Computed values

Q: What does r2SCAN+rVV10 give for the etch step CHF3(g) → CF2 (near the surface, with no covalent bond to it) + F (on 1 Al) + H (on 1 N) (CHF3 breaking its C-F bond) on clean AlN(10-10) surface (0.93 nm² slab model) (remark: other bonds change too)?
A: The Δμz per cell (TS − initial surface, z pointing out of the surface) is 0.09 e Å.

Task: estimate the r2SCAN+rVV10 result for the etch step (*Ge)2GeCl2 + H2O(g) → (*Ge)GeCl2(OH) + *GeH (H2O breaking the Ge-Ge back bond; once the site has reacted with 1 Cl2) on Cl-terminated Ge(100)-(2×1) (one Cl per dimer atom) (1.28 nm² slab model) (remark: includes the strain of a crowded layer; the saddle covers only a later part of the step).
Answer: Δμz per cell (TS − initial surface, z pointing out of the surface) 0.10 e Å, q_Hirshfeld(reacting O, TS) -0.20 e and q_Hirshfeld(reacting H, TS) 0.02 e

Q: What does r2SCAN+rVV10 give for the reaction NH2* + HCOOH → O2CH* + NH3 (surface group's replacement) on NH2/H-terminated GaN(10-10) (one NH2 per surface Ga, one H per surface N) (lateral cell size 0.99 nm²) (remark: the saddle covers only a later part of the step)?
A: The change in the supercell dipole moment along the outward surface normal from the pre-reaction surface to the TS is -0.07 e Å.

Q: What does r2SCAN+rVV10 give for the reaction H2S(g) → SH* + H* (dissociative adsorption; SH goes to the Ga atom and H to the P atom) at the two atoms of one dimer (bare Ga and bare P) on clean GaP(001) (2×4) surface reconstructed with mixed dimers (lateral cell size 2.36 nm²)?
A: The change in the supercell dipole moment along the outward surface normal from the pre-reaction surface to the TS is 0.02 e Å and the outward dipole moment change of the cell, from the pre-step surface to the adsorbed products is -0.26 e Å.

Task: estimate the r2SCAN+rVV10 result for the reaction Bi(CH3)3(g) → Bi(CH3)2* + CH3* (dissociative adsorption; Bi(CH3)2 goes to the P atom and CH3 to the In atom) at two bonded surface atoms (bare In and bare P) on clean InP(110) (1.47 nm² cell).
Answer: change in the supercell dipole moment along the outward surface normal from the pre-reaction surface to the TS 0.60 e Å and outward dipole moment change of the cell, from the pre-step surface to the adsorbed products 0.34 e Å

Task: estimate the r2SCAN+rVV10 result for the etch step (*Si)2SiBr2 → the surface without it + SiBr2(g) (SiBr2 leaving; once the site has reacted with 1 HBr) on H-terminated Si(111) (one H per surface Si atom) (1.15 nm² slab model).
Answer: outward surface dipole change per cell from before to after the step, with any gas-phase product removed 0.19 e Å

Q: What does r2SCAN+rVV10 give for the reaction Ta-N-H* + TiCl4 → Ta-N-TiCl3* + HCl (next cycle's ligand exchange; following N-H* + TaCl5 → N-TaCl4* + HCl and then N-TaCl4* + NH3 → N-TaCl3(NH2)* + HCl and then N-TaCl3(NH2)* + NH3 → N-TaCl2(NH2)2* + HCl and then N-TaCl2(NH2)2* + NH3 → N-TaCl(NH2)3* + HCl and then N-TaCl(NH2)3* + NH3 → N-Ta(NH2)4* + HCl; the grafted Ta is bonded to one NH of the surface) on (0001)-oriented beta-Si3N4 with surface concentrations of 6.0 NH2/nm2 and 6.0 NH/nm2 (lateral cell size 1.50 nm²)?
A: The outward dipole moment change Δμ per cell after the reaction step, relative to the surface before it, excluding any gas-phase product is -0.61 e Å.

Q: What does r2SCAN+rVV10 give for the reaction O-H* + Al(NMe2)3 → O-Al(NMe2)2* + HNMe2 (first ligand exchange) on SiO2(101) (α-cristobalite, 4.9 single silanols/nm²) (lateral cell size 1.63 nm²)?
A: The outward dipole moment change Δμ per cell after the reaction step, relative to the surface before it, excluding any gas-phase product is 0.52 e Å.

Task: estimate the r2SCAN+rVV10 result for the etch step *AlCl2 + HCl(g) → *AlCl2-Cl + H (on 1 O) (HCl splitting its H-Cl bond; once the site has reacted with 2 HCl) on bare amorphous Al2O3 (at a site with one Al that starts bonded to O at 1.84, O at 1.87, O at 1.90, Cl at 2.12 and Cl at 2.39 Å, 1.11 nm² cell) (remark: one patch of a glass that a learned potential made).
Answer: outward supercell dipole with surface-bound products minus that of the starting surface -0.01 e Å

Q: What does r2SCAN+rVV10 give for the etch step (*Ge)(*Si)(*SiF)GeF + H(g) → (*Si)(*SiF)GeHF + *Ge• (H• breaking the Ge-Ge back bond) on Si0.5Ge0.5(100)-(2×1), with one F on each dimer atom (at a site with one Ge that starts bonded to F at 1.75, Si at 2.40, Si at 2.47 and Ge at 2.43 Å, whose 2.43 Å bond breaks, 1.22 nm² cell) (remark: one random arrangement of the alloy)?
A: The outward supercell dipole with surface-bound products minus that of the starting surface is 0.16 e Å.